Simulation summary

We ran r2SCAN on LiB$_6$O$_9$F in Pna2$_1$, No. 33 and found that its shear modulus of elasticity is 21.1 GPa, its Young's modulus E is 52.3 GPa, its Poisson coefficient is 0.24, its crystal density is 2.21 g cm⁻³, its bulk modulus −V(∂P/∂V) is 30.9 GPa and its universal anisotropy index A^U is 3.3.

When MgHgP2O7 in P-1 is calculated with r2SCAN shifted to the HSE06 gap, the static refractive index n(0) is 1.75, the high-frequency dielectric constant is 3.06, the 589 nm refractive index is 1.77, the Δn(λ → ∞) is 0.068, the refractive-index anisotropy at 589 nm is 0.075 and the V-number is 46.

We ran r2SCAN on La4MgIn2 in R-3m and found that its 5p orbital population per In atom (occupied states) is 2.4 and its normalized first moment of the occupied In 5p projected density of states about E$_F$ is -1.34 eV.

We ran r2SCAN on Sc$_2$MgTiN (scandium magnesium titanium nitride) in P4/mmm, No. 123 and found that its 3d orbital population per Sc atom (occupied states) is 1.9, its normalized first moment of the occupied Sc 3d projected density of states about E$_F$ is -1.53 eV, its 3d orbital population per Ti atom (occupied states) is 2.8, its normalized first moment of the occupied Ti 3d projected density of states about E$_F$ is -1.41 eV, its 2p orbital population per N atom (occupied states) is 4.3 and its normalized first moment of the occupied N 2p projected density of states about E$_F$ is -4.48 eV.

We ran r2SCAN on YCu$_4$P$_3$ (yttrium copper phosphide) in P4/mmm, No. 123 and found that its reflectance (λ = 450 nm) is 46 %, its reflectance (λ = 550 nm) is 47 %, its reflectance (λ = 633 nm) is 45 % and its reflectance (λ = 650 nm) is 46 %.

We ran r2SCAN on TlTiSbO6 in P312 and found that its mean Bader basin volume V$_{Bader}$ of Tl is 15.7 Å3, its mean Bader basin volume V$_{Bader}$ of Ti is 6.8 Å3, its mean Bader basin volume V$_{Bader}$ of Sb is 8.9 Å3 and its mean Bader basin volume V$_{Bader}$ of O is 13.2 Å3.

We ran r2SCAN+U on Fe$_{14}$O$_{15}$ (iron oxide) in P$\bar{1}$, No. 2 and found that its magnetic moment is 0.0 Bohr magnetons per atom.

When Ho$_3$Cu$_3$Sb$_4$ (holmium copper antimonide) in I$\bar{4}$3d, No. 220 is calculated with r2SCAN, the bulk modulus is 85 GPa.